CdS(10-10) (P6_3mc) deposited on Y2SiO5(10-1) (C2/c) by r²SCAN+rVV10 with HSE06 band edges -> valence band offset (CdS relative to Y2SiO5) 1.81 eV, conduction band offset (CdS relative to Y2SiO5) -2.56 eV